DFT results

PET-MAD-S 1.6 (machine-learned potential) gives Pd<sub>2</sub>TaZn<sub>4</sub>Zr<sub>5</sub> (space group I4/mmm, #139) (remark: doubtful: the cell and its end members may not have kept one structure) an energy of mixing from Zr3PdZn2 and Ta3PdZn2 in the P4/mmm structure of -7.914 meV/atom.
PBEsol gives Pd<sub>2</sub>Ta<sub>5</sub>Zn<sub>4</sub>Zr (space group I4/mmm, #139) (remark: doubtful: the cell and its end members may not have kept one structure) an energy of mixing from Zr3PdZn2 and Ta3PdZn2 in the P4/mmm structure of 7.662 meV/atom.